Computed values

According to r2SCAN+rVV10, polar orthorhombic (Pca21) ZrO2 with Gd on 12.5% of the cation sites and compensating vacancies on 3.12% of the O sites ((001) film, +2% biaxial strain, Zr28Gd4O62 SQS cell, homogeneous polarization switching with polar and spacer layers interchanged) (remark: this method missed its lab check; a more distorted form of the stress-free polar phase is lower; real films switch at far lower fields) has an intrinsic coercive field from the maximum slope of the switching path, forward of 5.2 MV/cm and an ideal coercive field from the steepest point of the switching energy profile, backward of 4.7 MV/cm.

At the DD-RSH-CAM level, a Ta interstitial defect (Ta_i) in cristobalite-like GeSe2 (space group I-42d) (remark: a lower state may be missing; spin-orbit coupling matters here, and is left out; less sure for a partly filled d or f shell; a charge may not be stable; an unsure finite-size correction; this method missed its lab check) shows a (-4/-5) level relative to the valence band maximum of 2.76 eV and a (-4/-5) level's depth below the conduction band minimum of 0.09 eV.

According to r2SCAN molecular dynamics, one impact of a neutral 25 eV Ar atom on initially bare TiN(100), after adding 8.4 Cl per nm² (normal-incidence trajectory aimed 0.1 Å off the highest atom (Cl), 0.10 Å from Cl at height 2.2 Å above the top and 0.10 Å from top-level Ti, slab at 0 K, depths from the highest host atom, positive downward) (remark: one trajectory, not a mean) has a slab KE at t = 1.2 fs of 0.00 eV, a slab KE at t = 7.1 fs of 0.00 eV, a slab KE at t = 13.1 fs of 0.02 eV, a slab KE at t = 19.4 fs of 0.73 eV, a slab KE at t = 26.1 fs of 6.94 eV and a slab KE at t = 35.5 fs of 11.29 eV.

At the r²SCAN level, tantalum at the coincidence-lattice interface of iridium (111) with the (0001) face of β-phase Si3N4 (preferred site, area per solute 1.60 nm², surface cell ratio 25:3, relative rotation 30°, residual Si3N4 strain 3.2% / 3.2%) (remark: an idealized interface, with no sites tried inside the Si3N4) shows a distance from the Ta solute to the nearest N atom of 1.99 Å, a distance from the Ta solute to the nearest Ir atom of 2.58 Å, a distance from the Ta solute to the nearest Si atom of 2.72 Å, an atoms-in-molecules (AIM) charge of the Ta solute atom of 1.94 e, an on-site moment of the Ta solute by Hirshfeld population analysis of 0.00 μB and a site volume of the Ta solute from Voronoi tessellation of 14.3 Å^3.